Calculated properties

According to PBEsol, the band of the bend of OH bonded to Al and In (the higher in wavenumber of 2 such; one mode per cell) at the reacting site after the step O-H* + AlMe3 → O-AlMe2* + CH4 on amorphous InGaZnO₄ with 6.9 OH/nm² (lateral cell size 1.2 nm²) (remark: not checked against measurements; one small patch, and a learned potential made the glass; the product may have lower forms; rough, from few k-points) has an I_IR per cell (in-plane, x + y) of 52 km/mol.

At the G0W0@ωB97X-D3(BJ)//ωB97X-D3(BJ) level, gaseous dmp (name: 3-dimethylaminopropyl radical) (remark: not checked against measurements) shows an IE of occupied level 7, numbered from the top with degenerate levels merged of 13.8 eV, an IE of occupied level 8, numbered from the top with degenerate levels merged of 14.4 eV, an IE of occupied level 9, numbered from the top with degenerate levels merged of 14.9 eV, an IE of occupied level 10, numbered from the top with degenerate levels merged of 15.7 eV, an IE of occupied level 11, numbered from the top with degenerate levels merged of 16.3 eV and an IE of occupied level 12, numbered from the top with degenerate levels merged of 16.3 eV.

According to r²SCAN molecular dynamics, the recoil ejection of Zr from the surface of rearranged form of bare monoclinic ZrO2(001) (kick along the outward normal to the Zr atom, which has 5 Zr-O bonds to the surface and lies 0.92 Å below the highest atom, 1.07 nm² cell at 0 K) (remark: not checked against measurements; the free atom's calculated spin isn't the real one's) has an estimated residual outward kinetic energy of ZrO₂ after escape, for a recoil energy of 13.21 eV of 1.17 eV, an estimated residual outward kinetic energy of ZrO₂ after escape, for a recoil energy of 14.58 eV of 2.80 eV, an estimated residual outward kinetic energy of ZrO₂ after escape, for a recoil energy of 18.82 eV of 6.85 eV and an estimated residual outward kinetic energy of ZrO₂ after escape, for a recoil energy of 31.36 eV of 17.33 eV.

According to HSE06, oxygen-site nitrogen adjacent to oxygen-site nitrogen in cubic yttria (charge +2, spin 1, about C2 symmetry, nucleus: Y with 5 O at 2.17 to 2.28 Å and 1 N at 2.56 Å, 2.56 Å from the atom with the most spin, mean of 4 alike) has a N↑ − N↓ in the atom's Voronoi cell of 0.027 electrons, an integrated s spin density inside the atomic PAW sphere of 0.004 electrons, a spin-up minus spin-down p occupation in the atom's PAW sphere of 0.015 electrons, a d-projected spin magnetization within the atom's PAW sphere of 0.018 electrons and a f-projected spin magnetization within the atom's PAW sphere of 0.004 electrons.

At the ωB97M-V/SMD//B3LYP-D4 level, the first transition state in aqueous cleavage of the Si-N bond of Si(NH₂)₂(OH)-N(SiH₃)₂ (cluster model of silicon nitride) by H₃PO₄ with H₃O⁺ (3 further explicit waters, etchant at 1 mol/L, its parts already together, associative path; at this point: Si-O forms) shows a Si(central)–N(leaving) Wiberg index of 0.75, a partial charge on the central Si from IAO population analysis of 1.77 e, an IAO partial charge of the leaving nitrogen atom of -1.33 e and a Wiberg bond index (WBI) for the incipient Si–O bond of 0.20.

At the r²SCAN+rVV10 on rev-vdW-DF2 geometries level, an ordered monolayer of the alcohol C18H38O (R-OH → RO* + ½ H2, R = octadecyl) on bare RuAl(110) (3.99 molecules per nm², 1 per cell) (remark: not checked against measurements; r2SCAN+rVV10's magnetism here may be an artefact) shows a SAM formation energy per molecule vs the unfunctionalized surface and gas-phase precursor (negative if exothermic) of -2.59 eV and a work function of the bare surface of 4.81 eV.

At the r²SCAN+rVV10 level, a Mo atom (bonded to 6 F, and to O of the surface) of intact adsorbed MoF6 on aminated monoclinic HfO₂(001) (bridging NH₂: 3.8 nm⁻², bridging OH: 3.8 nm⁻²) (coverage = 0.95/nm2) (remark: the surface is metastable, as it has a lower form; at best metastable, as a reacted form is lower) shows a distance from Mo to its nearest bonded F neighbour of 1.84 Å, a longest Mo-F bond distance of 2.09 Å, a molybdenum–oxygen bond distance to the surface of 1.87 Å and a height above the topmost non-hydrogen atom of the adsorbate-free surface of 1.6 Å.

According to r2SCAN, B-substituted ZnO (P63mc, Zn-site dopant fraction 1.39%, dopant density 5.9×10²⁰ cm⁻³) (neutral dopants in a periodic supercell, undoped r2SCAN lattice parameters, without SOC) (remark: not checked against measurements) has a Fermi energy measured from the bottom of the conduction band in the dopant-free host with as many added electrons and a uniform neutralizing background of 0.872 eV.